{"compound": "SiHI2 adsorbed on Si-terminated CoSi2(111) precovered with 3.6 CO per nm²", "system": "1.12 nm² cell", "method": "rev-vdW-DF2", "net Bader charge on the adsorbate [e]": 0.01, "work function change on adsorption [eV]": -0.12, "highest harmonic wavenumber of the adsorbate [cm-1]": 2087}
{"compound": "P21/c HfO2 co-doped with 3.12% La on the cation sublattice and 1.56% H on the anion sublattice", "system": "stress-free, one quasi-random Hf31LaO63H cell", "method": "HSE06 hybrid DFT", "remark": "not checked against measurements", "shortest edge of the pseudocubic cell [Å]": 5.145, "middle edge of the pseudocubic cell [Å]": 5.187, "longest edge of the pseudocubic cell [Å]": 5.313}
{"compound": "Rh(Me-amd)(CO) + CH4 → RhH(Me-amd)(CH3)(CO) (oxidative addition, gas phase)", "system": "Me-amd: N,N'-dimethylacetamidinate", "method": "transition-state theory with Eckart tunneling on PBE0-D3(BJ)//ωB97X-D3(BJ)", "remark": "the same calculation in ωB97M-V missed its lab check on rates; overstated, as the saddle lies below the reactants; may be far slower at low pressure", "log10 of the rate constant in cm³ molecule⁻¹ s⁻¹ (100 °C, high-pressure limit)": -11.2, "log10 of the rate constant in cm³ molecule⁻¹ s⁻¹ (200 °C, high-pressure limit)": -11.6, "log10 of the rate constant in cm³ molecule⁻¹ s⁻¹ (300 °C, high-pressure limit)": -11.8, "log10 of the rate constant in cm³ molecule⁻¹ s⁻¹ (400 °C, high-pressure limit)": -11.9}
{"compound": "RuSi", "space_group": "Pm-3m", "system": "interstitial Os", "method": "optB86b-vdW on r2SCAN geometries", "remark": "not checked against measurements; it pushes an atom of Ru off its site", "solution energy (against bulk Os) [eV]": 7.44}
{"compound": "S-substituted GaSb (F-43m, Sb-site dopant fraction 6.25%, dopant concentration 1.1×10²¹ cm⁻³)", "system": "periodic array of neutral dopants, at the undoped r2SCAN+rVV10 lattice, no spin-orbit coupling", "method": "LAK on r2SCAN geometries", "remark": "not checked against measurements", "shift on doping of the lowest level into which the conduction band edge splits [eV]": -0.489, "spectral weight of the lowest level into which the conduction band edge splits [%]": 79, "shift on doping of the second-lowest level into which the conduction band edge splits [eV]": 0.744, "spectral weight of the second-lowest level into which the conduction band edge splits [%]": 13}
{"compound": "Ge(001)-(2×1)-H surface", "system": "reaction GeH4(g) + H* → GeH3* + H2(g) (exchange with a surface group; the molecule's Ge atom gives one of its own H atoms to the leaving group, and takes the surface's) at a surface Sn atom next to Ge, 2.56 nm² cell", "method": "transition-state theory on RPBE//r2SCAN+rVV10", "remark": "not checked against measurements", "log10 of the rate of crossing the barrier in s⁻¹ (from the gas at 1 Torr, per free site, 300 °C)": -14.3, "log10 of the rate of crossing the barrier in s⁻¹ (from the gas at 1 Torr, per free site, 400 °C)": -11.4, "log10 of the rate of crossing the barrier in s⁻¹ (from the gas at 1 Torr, per free site, 500 °C)": -9.3}
{"compound": "amorphous Ga-Zn oxide (Ga:Zn = 2:1)", "system": "O atom (bonded to 2 Ga and 1 Zn at 1.86 to 1.92 Å), defect-free, quenched sample 5", "method": "r2SCAN meta-GGA", "remark": "such values missed their lab check; a learned potential made the glass", "quadrupole coupling C_Q of ¹⁷O [MHz]": 2.62, "field-gradient asymmetry η": 0.62}
{"compound": "amorphous phase of In-Ga-Zn-O with 5:1:3 cation stoichiometry", "system": "O atom (bonded to 3 In and 1 Zn; 3.19 Å from the defect) at an O vacancy with one H 2.5 Å away (charge -1; as H on metal; the missing O was bonded to 3 In and 1 Zn; the metals nearest to the vacant site are In at 1.6 Å, In at 1.8 Å, Zn at 2.7 Å, In at 2.7 Å and In at 3.3 Å)", "method": "r2SCAN meta-GGA", "remark": "such values missed their lab check; a learned potential made the glass; metals trap two of the electrons, and in HSE06 such forms are almost never as stable as charge +1", "quadrupole coupling C_Q of ¹⁷O [MHz]": 3.40, "field-gradient asymmetry η": 0.16}